{"formula": "ordered Sn₀.₃₇₅Si₀.₆₂₅", "sg": "R3m, no. 160", "case": "+1.6% biaxial strain in the (0001) plane", "xc": "LDA", "strain along the (0001) plane normal [%]": -0.741}
{"formula": "NaSbSe₂", "sg": "P2/c, no. 13", "observed": "NaSbSe2 (β, NaCl type, high-temperature modification, Fm-3m): density 4.68 g/cm³ (directly measured, not X-ray density)", "xc": "PBE", "mass per unit volume [g/cm^3]": 4.471, "average nearest-neighbour interatomic distance [Å]": 2.728, "lattice parameter a [Å]": 6.115, "b-axis lattice constant [Å]": 6.095, "unit-cell parameter c [Å]": 13.28, "lattice angle β of the conventional cell [deg]": 114.7}